Computed values

## GeSi7 (R3), +0.8% (0001) biaxial strain
Tersoff (force field) results
atomic volume: 19 Å^3/atom

## CoAgCu6 (P4/mmm), -3% (001) biaxial strain
PBEsol results
net spin moment: 0.1 μB per atom

## aluminum tantalate (AlTaO4) (C2/c), +2.25% (001) biaxial strain
PBEsol results
energy relative to the unstrained structure: 3.844 meV per atom
average of the two in-plane principal stresses (tension taken as positive): 2.325 GPa

## Na2Mn3VO8 (R-3m)
MACE-MPA-0 (machine-learned potential) results
atomic volume: 12 Å^3/atom